1. Heusler AlTaCo₂: r²SCAN mass per unit volume 10.42 g/cm³, energy above the convex hull of competing phases -102 meV per atom, atomization energy per atom 5.75 eV/atom, DOS at EF 0.19 per eV per atom
2. Sr2ZnP2 (space group Cmc21): r²SCAN+rVV10 mass per unit volume 4.02 g/cm³, energy above the convex hull of competing phases -51 meV per atom, atomization energy per atom 3.65 eV/atom
3. rhombohedral AgAsS₂ (space group R-3, No. 148): r²SCAN mass per unit volume 4.64 g/cm³, energy above the convex hull of competing phases -8 meV per atom, atomization energy per atom 3.09 eV/atom [measured: density = 4.77 g/cm³ (trechmannite, synthetic, X-ray density)]
4. orthorhombic Zr₅CTe₃ (space group Cmmm, No. 65): GGA-PBEsol mass per unit volume 6.67 g/cm³, energy above the convex hull of competing phases 183 meV per atom, DOS at EF 0.50 per eV per atom
5. monoclinic B₇C₄N₇ (space group Cc, No. 9): r²SCAN mass per unit volume 2.20 g/cm³, energy above the convex hull of competing phases 61 meV per atom, atomization energy per atom 6.97 eV/atom
6. tetragonal Mg₉BaRb₁₇OF₃₅ (space group I4mm, No. 107): r²SCAN+rVV10 mass per unit volume 4.14 g/cm³, energy above the convex hull of competing phases 20 meV per atom, atomization energy per atom 4.46 eV/atom
7. CdZnSeS (space group P222): r²SCAN mass per unit volume 5.02 g/cm³, energy above the convex hull of competing phases 45 meV per atom, atomization energy per atom 2.83 eV/atom
8. trigonal NiPd₆Bi₄Te₄ (nickel palladium bismuth telluride) (space group P3m1, No. 156): r²SCAN mass per unit volume 10.03 g/cm³, energy above the convex hull of competing phases 41 meV per atom, atomization energy per atom 3.45 eV/atom, DOS at EF 0.55 per eV per atom
9. cubic intermetallic Lu₆Ir₇Ga₁₆ (space group Fm-3m, No. 225): r²SCAN mass per unit volume 11.97 g/cm³, atomization energy per atom 4.88 eV/atom, DOS at EF 0.22 per eV per atom
10. monoclinic CuAl₅Te₈ (copper aluminum telluride) (space group C2, No. 5): r²SCAN+rVV10 mass per unit volume 4.79 g/cm³, energy above the convex hull of competing phases -1 meV per atom, atomization energy per atom 3.54 eV/atom
11. monoclinic Ni₃IrGe₄ (nickel iridium germanide) (space group Pm, No. 6): r²SCAN+rVV10 mass per unit volume 9.92 g/cm³, energy above the convex hull of competing phases 7 meV per atom, atomization energy per atom 5.13 eV/atom, DOS at EF 0.27 per eV per atom
12. monoclinic La₇Sc₈ThO₂₄ (lanthanum scandium thorium oxide) (space group Pm, No. 6): HSE mass per unit volume 6.10 g/cm³, energy above the convex hull of competing phases 44 meV per atom
13. filled skutterudite Fe₄LaSb₁₂: r²SCAN mass per unit volume 7.85 g/cm³, energy above the convex hull of competing phases 46 meV per atom, atomization energy per atom 3.26 eV/atom, DOS at EF 0.23 per eV per atom
14. Ni9ZnGa8 (space group P-31m): r²SCAN mass per unit volume 8.93 g/cm³, energy above the convex hull of competing phases 31 meV per atom, atomization energy per atom 4.03 eV/atom, DOS at EF 0.40 per eV per atom
15. Ni3Sb2S2 (space group C2/m): r²SCAN mass per unit volume 6.61 g/cm³, energy above the convex hull of competing phases 29 meV per atom, atomization energy per atom 3.90 eV/atom, DOS at EF 0.29 per eV per atom
16. antiperovskite La3InN (space group Pm-3m): r²SCAN mass per unit volume 6.67 g/cm³, energy above the convex hull of competing phases -76 meV per atom, atomization energy per atom 4.83 eV/atom, DOS at EF 0.44 per eV per atom [measured: density = 6.821 g/cm³ (cubic, calculated from X-ray lattice parameter)]